| Formula | Symmetry | Case | Functional | Remark | Result |
|---|---|---|---|---|---|
| Rh(111) with adsorbed CCHCHC(O)CHC | - | - | rev-vdW-DF2 | - | shortest bond from adsorbate C to surface Rh 1.90 Å; shortest bond from adsorbate O to surface Rh 2.16 Å; longest C-C bond length within the adsorbate 1.50 Å; C-O bond length within the adsorbate 1.28 Å |
| CZr | Fm-3m | Cu solute, rich conditions defined by equilibrium with the elemental solids or by vacancy formation energies falling to zero, other intermetallic or compound phases disregarded | optB86b-vdW on r²SCAN geometries | not checked against measurements | equilibrium activation energy of diffusion as an interstitial, from its most stable site (Zr-rich) 4.56 eV; equilibrium activation energy of diffusion as an interstitial, from its most stable site (C-rich) 3.37 eV |
| reaction SeBr(NH<sub>2</sub>)(g) + e⁻ → Se(NH<sub>2</sub>)(g) + Br⁻(g) | - | - | CCSD(T)//ωB97X-D3(BJ) | not checked against measurements | thermochemical threshold energy at 0 K -1.19 eV |
| 5-fold site on the GaF<sub>3</sub>(01-12) surface | - | ligand transfer F* + SiCl2(CH3)2 → Cl* + SiFCl(CH3)2, which hands Cl to a top Ga atom (originally bonded to 5 F), lateral cell area of 2.01 nm² | HSE06-D3(BJ)//r²SCAN+rVV10 | not checked against measurements; the ligand ends on another atom | reaction energy (from the separated reactants to the separated products) -0.69 eV; desorption energy of the gaseous product 0.74 eV |